Calculated properties

Within DFT (r2SCAN), MgCdSn2P4 (I-4, #82) is found to have a static dielectric constant of 12.
BaCaY4O8 (F-43m, #216) was studied in BEEF-vdW, where its mean electron effective mass equals 0.47 m_e.